Computed values

According to HSEsol, monoclinic Rb2Ag2ThS4 (space group C2/m, #12) (on the lattice of K2Ag2ThS4) has a calculated bandgap energy of 2.26 eV.
According to HSE06 hybrid DFT, CrB-type VB (space group Cmcm) (-1.2% biaxial strain in the (100) plane) has a calculated bandgap energy of 0.00 eV. Experiment gives unstrained VB (Cmcm) a band gap of 0 eV (metallic, no gap).
At the HSE06 hybrid DFT level, SrRhO3 (space group Imma) shows a V/N of 11.9 Å^3/atom.
At the DFT (PBEsol) level, LiCdInSe3 (space group Cm) (+2.4% biaxial strain in the (001) plane) shows a softest optical mode frequency at q = 0 (negative if unstable) of 47.17 1/cm.
According to DFT (PBEsol), tetragonal Cs4OBrI (space group I4mm, #107) has a CBM effective mass of 0.37 m_e.
According to MACE-MPA-0 (machine-learned potential), trigonal Ni2AuSn2 (space group P3m1, #156) (at 3 GPa) has a V/N of 17.0 Å^3/atom.
At the r2SCAN meta-GGA level, orthorhombic Al2In2NPAs2 (space group Amm2, #38) shows a ρ of 4.695 g cm⁻³, an average nearest-neighbor distance of 2.248 Å, an a of 3.986 Å, a unit cell dimension b of 7.723 Å, a cell length c of 10.99 Å and a mean shortest distance from Al to any other atom of 1.940 Å.
At the HSE06 hybrid DFT level, trigonal Cs2YScS4 (space group P-3m1, #164) shows a calculated bandgap energy of 2.89 eV.